Computed values

When the (010) face of Al2CoNi2 (space group No. 44) (7.0 Å thick) is calculated with EAM (force field), the γ_surf is 2.38 J/m².

When the (11-20) face of AsIn2N (space group No. 156) (3.9 Å thick) is calculated with DFT (PBEsol), the γ_surf is 0.32 J/m².

When the (100) face of vanadium dioxide(R) (11.5 Å thick) is calculated with PET-OMat-S (machine-learned potential), the γ_surf is 1.02 J/m².

When the (11-20) face of Al2Co (space group No. 164) (5.5 Å thick) is calculated with DFT-LDA (remark: doubtful: it includes the strain energy of another functional's geometry), the γ_surf is 1.85 J/m².